Computed values

Crystal & Space group & System & Theory & Remark & Result \\
\hline
Ni$_{2}$Al$_{3}$ & P$\bar{3}$m1 & (10$\bar{1}$1) slab, outer planes as cut: Ni/Ni/Al/Al2 at depths of 0.0/0.1/1.4/1.5 Å, axes: 4.0 × 4.0 × 4.9 Å & rev-vdW-DF2 & not checked against measurements & work function Φ 4.6 eV \\
the gas-phase dissociative electron attachment e⁻ + SbCl2Br → SbCl2⁻ + Br & - & - & ωB97M-V//ωB97X-D3(BJ) & not checked against measurements; a ground state's spin is unsure & reaction threshold energy from thermochemistry at 0 K 0.81 eV \\
isolated Na⁰–Ni⁰ atom pair & - & state: lowest found, energy reference: free atoms & scalar-relativistic CCSD(T) & not checked against measurements; less sure, as one determinant describes the pair poorly & energy relative to the separated atoms at R = 1 Å 47.41 eV \\
wurtzite gallium nitride & - & As$_\text{N}$-B$_\text{Ga}$ associate, lowest-energy configuration for each charge state & HSE06 & not checked against measurements & lowest of the three principal elastic dipole components, charge +1, Fermi level pinned to the VBM (positive = lattice dilation) 4.5 eV; elastic dipole P$_{mid}$ (intermediate eigenvalue, positive for outward expansion of the crystal), charge +1, E$_{F}$ = VBM 5.6 eV; largest principal elastic dipole component, q = +1, Fermi level referenced to and set at the VBM (positive sign for lattice dilation) 8.5 eV \\
Ga$_{2}$O$_{3}$ in the amorphous phase & - & O atom (neighbours Ga at 1.85 Å (which has 5 O), Ga at 1.87 Å (4 O), Ga at 1.92 Å (5 O)), melt-quench model no. 3, without defects, 1 eV smearing, energy calibration from the experimental ZnO peak position & r²SCAN with half a core hole & such values missed their lab check; a learned potential made the glass & rising-edge energy at 0.25 Mb in the O K-edge absorption spectrum 532.75 eV; O K-edge absorption centroid position in the 528–548 eV window 539.39 eV; 1st peak energy in O K-XANES (of 4 peaks) 534.9 eV; energy position of oxygen K-edge XANES peak 2 of 4 538.8 eV; O K-edge photoabsorption peak location (no. 3 of 4) 541.1 eV; energy of the 4th of 4 peaks in the oxygen K-edge X-ray absorption spectrum 543.1 eV \\
pristine Mo(110) & - & reaction MoCp2H2 → MoH(C5H5)2* + H* (MoCp2H2 = bis(cyclopentadienyl)dihydridomolybdenum) at a full inhibitor layer of acetic acid (bound by AcOH → C2H3O* + O* + ½ H2; 3.9 per nm²), in-plane cell area 1.54 nm² & optB88-vdW//r²SCAN+rVV10 & not checked against measurements; a spectator ligand has slipped on or left its metal & reaction energy from the separated reactants to the adsorbed products -0.52 eV \\
gas-phase CF$_{3}$⁺ formation via e⁻ + Mg(CF$_{3}$)Cl → MgCl + CF$_{3}$⁺ + 2e⁻ & - & - & PBE0-D3(BJ)//ωB97X-D3(BJ) & not checked against measurements & reaction threshold energy from thermochemistry at 0 K 11.63 eV \\
pristine Cu(111) & - & reaction HfCp2Me2 → Hf(C5H5)Me2* + C5H5* (HfCp2Me2 = bis(cyclopentadienyl)dimethylhafnium), in-plane cell area 0.88 nm² & optB88-vdW//r²SCAN+rVV10 & r2SCAN+rVV10 missed its lab check on barriers; crowded by its periodic images & activation barrier relative to the adsorbed state 1.41 eV; transition-state energy relative to the separated reactants 0.55 eV \\
C vacancy (V_C) near the interface of SiO$_{2}$ with the polar basal faces of 4H-SiC & - & distance 5.8 Å into the 4H-SiC layer from interface 2, 4H-SiC C-face (000$\bar{1}$) / SiO$_{2}$, site with 4 bonds to Si & HSE06 & one site in one model; shallow levels aren't counted & stable charge state q at E$_{F}$ = E$_{V}$ (4H-SiC) 2 e; defect charge state with the Fermi level at the conduction band edge of 4H-SiC -2 e \\
intermediate minimum on the potential energy surface for the gas-phase ligand exchange HfF$_{4}$ + AlH(CH$_{3}$)$_{2}$ → HfHF$_{3}$ + Al(CH$_{3}$)$_{2}$F & - & singlet state, after bond formation but before bond cleavage & PW6B95-D3(BJ)//ωB97X-D3(BJ) & not checked against measurements & relative enthalpy at 298 K (vs. separated reactants) -122.4 kJ mol⁻¹ \\
Si(111):H (1 H per top Si) & - & etch step (*Si)GeF3 + H2O(g) → *SiH + GeF3(OH)(g) (H2O breaking the last Ge-Si back bond), A$_{cell}$ = 1.15 nm² & rev-vdW-DF2//r²SCAN+rVV10 & not checked against measurements & E$_{ads}$ of the reactant (negative if bound) -0.28 eV; ΔE$_{rxn}$ with reactants and products at infinite separation 0.62 eV; E(adsorbed products) − E(separated reactants) 0.37 eV; desorption energy E$_{des}$ of the volatile product 0.25 eV \\
IGZO & #10 & Tc atom occupying a Ga lattice site, cation-ordered phase, lowest-total-energy configuration at each defect charge & HSE06 & the supercell may bias an open shell's anisotropy; not checked against measurements & lowest of the three principal elastic dipole components, charge +1, Fermi level pinned to the VBM (positive = lattice dilation) 3.1 eV; elastic dipole P$_{mid}$ (intermediate eigenvalue, positive for outward expansion of the crystal), charge +1, E$_{F}$ = VBM 8.2 eV; largest principal elastic dipole component, q = +1, Fermi level referenced to and set at the VBM (positive sign for lattice dilation) 10.0 eV \\